Simulation summary

hydrogenated a-SiCN containing 21 atom % H (Si46N32C26H28 supercell), reaction Si-C + NH3 → Si-NH2 + H-C of one molecule with one Si-C bond, one site selected for low TS energy, d(Si–C) = 1.96 Å, attacked Si with 1 H and 3 C neighbors, leaving C with 4 Si, ∠Si–C–Si = 87°, 99°, 117° from the attacked bond | PBE0-D3(BJ) on r2SCAN+rVV10 geometries (remark: the glass is a bond-switching model; this glass's gap and easiest reactions may be those of defects) | calculated Γ-point band gap of the cell before the molecule is introduced 4.65 eV | calculated Eg(Γ) of the cell in the reactant complex 4.66 eV | calculated zone-centre energy gap of the cell at the product geometry 4.58 eV
In2O3 in the amorphous state, reaction In-O + H2O → In-OH + H-O of one molecule with one In-O bond, for a single typical 2.15 Å bond, target In 5-fold coordinated by O, leaving O 4-fold by In at 96°, 102° and 110° to the bond | r2SCAN+rVV10 (remark: a learned potential made the glass; the molecule falls apart with no barrier; the attacked bond doesn't fully break) | calculated zone-centre energy gap of the cell at the product geometry 1.06 eV
amorphous SiBCN with 8% H (modelled as Si28B24N54C8H10), reaction Si-N + H2O → Si-OH + H-N of one molecule with one Si-N bond, at one 1.81 Å bond picked for a low product, with the attacked Si bonded to 4 N, and the leaving N to 2 B and 1 Si at angles of 98° and 110° to the bond | r2SCAN+rVV10 (remark: the glass is a bond-switching model; this glass's gap and easiest reactions may be those of defects; the molecule splits at another bond first) | calculated zone-centre energy gap of the cell at the product geometry 2.70 eV
hydrogenated amorphous silicon carbonitride (SiCN:H) with 39% H (modelled as Si36N22C28H54), reaction Si-N + CH3OH → Si-OCH3 + H-N of one molecule with one Si-N bond, at one 1.77 Å bond picked for a low transition state, with the attacked Si bonded to 2 N and 2 C, and the leaving N to 1 H and 2 Si at angles of 116° and 118° to the bond | PBE0-D3(BJ) on r2SCAN+rVV10 geometries (remark: the glass is a bond-switching model) | calculated Γ-point band gap of the cell before the molecule is introduced 5.49 eV | calculated Eg(Γ) of the cell in the reactant complex 5.62 eV
glassy phosphosilicate network of composition Si32P4O74 with 0.125 P atoms per Si, reaction Si-O + HF → Si-F + H-O of one molecule with one Si-O bond, one bond selected for low ETS, r = 1.63 Å, CN(attacked Si) = 4 O, CN(leaving O) = 2 Si, θ(Si–O–Si) = 127° | PBE0-D3(BJ) on r2SCAN+rVV10 geometries (remark: the glass is a bond-switching model) | calculated Γ-point band gap of the cell before the molecule is introduced 7.93 eV | calculated Eg(Γ) of the cell in the reactant complex 7.93 eV | calculated Γ-point band gap of the cell at the transition state 7.86 eV | calculated zone-centre energy gap of the cell at the product geometry 7.89 eV
hydrogenated amorphous silicon carbide (SiC:H) with 42% H (modelled as Si40C44H60), reaction Si-C + H2O → Si-OH + H-C of one molecule with one Si-C bond, at one 1.92 Å bond picked for a low transition state, with the attacked Si bonded to 1 H and 3 C, and the leaving C to 4 Si at angles of 82°, 110° and 130° to the bond | PBE0-D3(BJ) on r2SCAN+rVV10 geometries (remark: the glass is a bond-switching model) | calculated Γ-point band gap of the cell before the molecule is introduced 4.47 eV | calculated Eg(Γ) of the cell in the reactant complex 4.45 eV | calculated Γ-point band gap of the cell at the transition state 4.43 eV | calculated zone-centre energy gap of the cell at the product geometry 4.50 eV
HfSiO4 in the amorphous state, reaction Hf-O + H2 → Hf-H + H-O of one molecule with one Hf-O bond, one bond chosen as representative, 2.06 Å long, coordination 6 O at the attacked Hf and 3 Hf at the leaving O, angles to the bond at that O 111° and 115° | PBE0-D3(BJ) on r2SCAN+rVV10 geometries (remark: a learned potential made the glass) | calculated Γ-point band gap of the cell before the molecule is introduced 6.71 eV | calculated Eg(Γ) of the cell in the reactant complex 6.72 eV
Al2O3 in the amorphous state, reaction Al-O + H2S → Al-SH + H-O of one molecule with one Al-O bond, one bond chosen as representative, 1.77 Å long, coordination 5 O at the attacked Al and 3 Al at the leaving O, angles to the bond at that O 127° and 130° | PBE0-D3(BJ) on r2SCAN+rVV10 geometries (remark: a learned potential made the glass) | calculated Γ-point band gap of the cell before the molecule is introduced 6.29 eV
methylated silica glass (SiCOH) with three Si atoms for every two methyl groups (simulation cell Si27C18O45H54), reaction Si-O + HCl → Si-Cl + H-O of one molecule with one Si-O bond, r(Si–O) = 1.64 Å, θ(Si–O–Si) = 140°, one bond selected for low E_product, attacked Si CN = 3 (O) + 1 (C), leaving O CN = 2 (Si) | PBE0-D3(BJ) on r2SCAN+rVV10 geometries (remark: the glass is a bond-switching model) | calculated Γ-point band gap of the cell before the molecule is introduced 7.88 eV | calculated Eg(Γ) of the cell in the reactant complex 7.92 eV | calculated Γ-point band gap of the cell at the transition state 7.29 eV | calculated zone-centre energy gap of the cell at the product geometry 8.00 eV
low-k organosilicate glass (SiCOH) with a 1:3 CH3:Si ratio (Si30C10O55H30 supercell), reaction Si-O + NH3 → Si-NH2 + H-O of one molecule with one Si-O bond, one typical bond, r = 1.6 Å, θ(Si–O–Si) = 153°, nearest neighbors of attacked Si: 4 O, of leaving O: 2 Si | PBE0-D3(BJ) on r2SCAN+rVV10 geometries (remark: the glass is a bond-switching model) | calculated Γ-point band gap of the cell before the molecule is introduced 8.08 eV | calculated Eg(Γ) of the cell in the reactant complex 7.55 eV | calculated Γ-point band gap of the cell at the transition state 6.89 eV | calculated zone-centre energy gap of the cell at the product geometry 7.26 eV
Si3N4 in the amorphous state, reaction Si-N + H2 → Si-H + H-N of one molecule with one Si-N bond, one bond selected for low ETS, r = 1.79 Å, CN(attacked Si) = 4 N, CN(leaving N) = 3 Si, θ(Si–N–Si) = 108° and 123° relative to the bond | r2SCAN+rVV10 (remark: a learned potential made the glass) | calculated Γ-point band gap of the cell before the molecule is introduced 3.42 eV | calculated Eg(Γ) of the cell in the reactant complex 3.49 eV | calculated Γ-point band gap of the cell at the transition state 3.61 eV | calculated zone-centre energy gap of the cell at the product geometry 3.68 eV
BPSG (Si28B6P4O75 model, Si:B:P = 14:3:2), reaction B-O + NH3 → B-NH2 + H-O of one molecule with one B-O bond, attack on B with 3 O ligands, at one bond of length 1.37 Å selected for a low TS, leaving O attached to 1 B and 1 Si at 144° relative to the bond | r2SCAN+rVV10 (remark: the glass is a bond-switching model; the highest of 3 saddles) | calculated Γ-point band gap of the cell at the transition state 5.60 eV
HfO2 in the amorphous state, reaction Hf-O + HF → Hf-F + H-O of one molecule with one Hf-O bond, for cleavage of one 1.92 Å bond chosen for its low transition- and final-state energies, with attack on Hf bound to 7 O and the leaving O bridging 2 Hf at 113° | r2SCAN+rVV10 (remark: a learned potential made the glass; the molecule falls apart with no barrier; the attacked bond doesn't fully break) | calculated zone-centre energy gap of the cell at the product geometry 4.58 eV
amorphous Si4O5N2, reaction Si-O + HF → Si-F + H-O of one molecule with one Si-O bond, at one 1.59 Å bond picked as typical, with the attacked Si bonded to 4 O, and the leaving O to 2 Si at an angle of 128° to the bond | PBE0-D3(BJ) on r2SCAN+rVV10 geometries (remark: a learned potential made the glass) | calculated Γ-point band gap of the cell before the molecule is introduced 6.73 eV | calculated Eg(Γ) of the cell in the reactant complex 6.78 eV
amorphous hydrogenated silicon nitride (SiN:H) with 20 atomic percent hydrogen (simulation cell Si44N62H26), reaction Si-H + HBr → Si-Br + H2 of one molecule with one Si-H bond, scissile bond 1.48 Å, one site picked for a low-lying TS, Si reaction center bound to H (1.48 Å), N (1.72 Å), N (1.73 Å) and N (1.75 Å), departing H bound to 1 Si | PBE0-D3(BJ) on r2SCAN+rVV10 geometries (remark: the glass is a bond-switching model) | calculated Γ-point band gap of the cell before the molecule is introduced 5.20 eV | calculated Eg(Γ) of the cell in the reactant complex 5.19 eV | calculated Γ-point band gap of the cell at the transition state 4.29 eV | calculated zone-centre energy gap of the cell at the product geometry 5.23 eV
Zr2Al2O7 in the amorphous state, reaction Zr-O + HF → Zr-F + H-O of one molecule with one Zr-O bond, for cleavage of one typical Zr–O bond of length 2.28 Å, Zr center bound to 8 O, departing O bound to 2 Al and 2 Zr, angles at O of 99°, 102° and 135° to the bond | PBE0-D3(BJ) on r2SCAN+rVV10 geometries (remark: a learned potential made the glass; the molecule falls apart with no barrier; the attacked bond doesn't fully break) | calculated zone-centre energy gap of the cell at the product geometry 5.80 eV
Ta3N5 in the amorphous state, reaction Ta-N + HF → Ta-F + H-N of one molecule with one Ta-N bond, one bond selected for low ETS, r = 2.11 Å, CN(attacked Ta) = 7 N, CN(leaving N) = 3 Ta, θ(Ta–N–Ta) = 91° and 138° relative to the bond | r2SCAN+rVV10 (remark: a learned potential made the glass) | calculated Γ-point band gap of the cell before the molecule is introduced 1.62 eV
organosilicate glass (SiCOH) with one methyl group to each Si (modelled as Si22C22O33H66), reaction Si-O + H2O → Si-OH + H-O of one molecule with one Si-O bond, at one 1.65 Å bond picked for a low transition state and for a low product, with the attacked Si bonded to 3 O and 1 C, and the leaving O to 2 Si at an angle of 128° to the bond | PBE0-D3(BJ) on r2SCAN+rVV10 geometries (remark: the glass is a bond-switching model) | calculated Γ-point band gap of the cell before the molecule is introduced 7.60 eV | calculated Eg(Γ) of the cell in the reactant complex 7.67 eV | calculated Γ-point band gap of the cell at the transition state 7.55 eV | calculated zone-centre energy gap of the cell at the product geometry 7.63 eV
Hf2Si2O5N2 in the amorphous state, reaction Hf-N + H2O → Hf-OH + H-N of one molecule with one Hf-N bond, for a representative 2.12 Å Hf–N bond, attacked Hf coordinated by 3 O and 2 N, leaving N by 1 Si and 2 Hf at 99° and 135° to the bond | r2SCAN+rVV10 (remark: a learned potential made the glass; the attacked bond doesn't fully break) | calculated Γ-point band gap of the cell at the transition state 3.25 eV | calculated zone-centre energy gap of the cell at the product geometry 3.24 eV
InGaZnO4 in the amorphous state, reaction In-O + H2O → In-OH + H-O of one molecule with one In-O bond, at one 2.27 Å bond picked as typical, with the attacked In bonded to 6 O, and the leaving O to 2 Ga, 1 Zn and 1 In at angles of 95°, 96° and 96° to the bond | PBE0-D3(BJ) on r2SCAN+rVV10 geometries (remark: a learned potential made the glass) | calculated Γ-point band gap of the cell before the molecule is introduced 3.42 eV | calculated Eg(Γ) of the cell in the reactant complex 3.44 eV
Si2N2O in the amorphous state, reaction Si-N + H2 → Si-H + H-N of one molecule with one Si-N bond, one representative 1.69 Å bond, attacked Si coordinated by 1 O and 3 N, leaving N by 3 Si at 90° and 156° to that bond | PBE0-D3(BJ) on r2SCAN+rVV10 geometries (remark: a learned potential made the glass; the attacked bond doesn't fully break) | calculated Γ-point band gap of the cell at the transition state 5.01 eV | calculated zone-centre energy gap of the cell at the product geometry 4.99 eV
amorphous Zn2SiO4, reaction Si-O + HF → Si-F + H-O of one molecule with one Si-O bond, at one 1.6 Å bond picked for a low transition state, with the attacked Si bonded to 4 O, and the leaving O to 1 Si and 1 Zn at an angle of 109° to the bond | PBE0-D3(BJ) on r2SCAN+rVV10 geometries (remark: a learned potential made the glass; a higher saddle may lie on the way) | calculated Γ-point band gap of the cell at the transition state 4.88 eV
amorphous SiOₓ with x = 1.75 (modelled as Si40O70), reaction Si-O + HF → Si-F + H-O of one molecule with one Si-O bond, at one 1.63 Å bond picked as typical, with the attacked Si bonded to 3 O and 1 Si, and the leaving O to 2 Si at an angle of 147° to the bond | PBE0-D3(BJ) on r2SCAN+rVV10 geometries (remark: the glass is a bond-switching model; the attacked bond doesn't fully break) | calculated Γ-point band gap of the cell at the transition state 6.47 eV | calculated zone-centre energy gap of the cell at the product geometry 6.38 eV
SiO2 in the amorphous state, reaction Si-O + HCl → Si-Cl + H-O of one molecule with one Si-O bond, one bond selected for low ETS, r = 1.63 Å, CN(attacked Si) = 4 O, CN(leaving O) = 2 Si, θ(Si–O–Si) = 122° | PBE0-D3(BJ) on r2SCAN+rVV10 geometries (remark: a learned potential made the glass; the highest of 2 saddles) | calculated Γ-point band gap of the cell at the transition state 6.94 eV